Computed values

r2SCAN+U predicts that HgNiO<sub>2</sub> in R-3m, no. 166 has a compression modulus of 128 GPa.
r²SCAN predicts that tantalum oxytribromide in P4<sub>2</sub>/mnm, no. 136 has an electronic dielectric constant of 4.11, a minimum optical phonon frequency at q = 0 of 17 cm⁻¹, a highest zone-centre phonon wavenumber with the longitudinal-optical (LO) correction of 761 cm⁻¹ and an average polar-mode frequency ⟨ω⟩ of 56 cm⁻¹.
r²SCAN gives the (10-11) surface of HfVN<sub>3</sub> in P6<sub>3</sub>/mmc, no. 194 a γ<sub>surf</sub> of 0.98 J m⁻².
r²SCAN predicts that the (103) surface of SmReCo in Imma, no. 74 has a γ<sub>surf</sub> of 1.84 J m⁻².
r²SCAN predicts that Na<sub>2</sub>MnO<sub>2</sub> in Immm, no. 71 has a formation energy per atom of -1.70 eV atom⁻¹.
r2SCAN+rVV10 gives ordered Sn<sub>0.375</sub>Ge<sub>0.5</sub>Si<sub>0.125</sub> in C2, no. 5 a lattice contribution to the thermal conductivity along a at 300 K (Boltzmann transport, r2SCAN functional) of 18.90 W m⁻¹ K⁻¹, a κ<sub>L</sub> along b at 300 K (r2SCAN, phonon BTE) of 17.97 W m⁻¹ K⁻¹, a lattice thermal conductivity along the c axis at 300 K (BTE, r2SCAN) of 18.31 W m⁻¹ K⁻¹, a mean free path above which phonons carry half of the heat at 300 K (Boltzmann transport, r²SCAN) of 515.7 nm, an average lattice thermal conductivity κ<sub>L</sub> at 300 K without isotope scattering (Boltzmann transport equation, r2SCAN) of 19.47 W m⁻¹ K⁻¹ and a four-phonon (4ph) share of scattering among the phonons responsible for heat transport at 300 K from the Peierls–Boltzmann equation in r2SCAN of 9.0 %.
PBE0 predicts that AcZrNbO<sub>6</sub> in P2<sub>1</sub>/c, no. 14 has a formation energy per atom of -3.38 eV atom⁻¹.
r2SCAN+D4 gives SiOS in P2<sub>1</sub>2<sub>1</sub>2<sub>1</sub>, no. 19 a compression modulus of 35 GPa.
r2SCAN+rVV10 gives In<sub>5</sub>AlS<sub>9</sub> in P6<sub>3</sub>cm, no. 185 a net magnetic moment μ of 0.00 μ_B/atom.
r2SCAN+rVV10 gives CuScS<sub>2</sub> in P3m1, no. 156 a density of 4.00 g cm⁻³, an energy relative to competing phases of -30 meV per atom and a cohesion energy of 5.13 eV atom⁻¹.
r2SCANh predicts that Ag7HgZrNb7O24 in R3 has a net magnetic moment μ of 0.00 μ_B/atom.
GGA-PBEsol gives SrCaNi2H6 in Fm-3m a rigidity modulus of 55 GPa and an elastic modulus of 139 GPa.